{"compound": "Sn6AsTe3S2(010)", "space_group": "C2/m", "system": "19.1 Å film", "method": "r²SCAN", "work function [eV]": 4.58}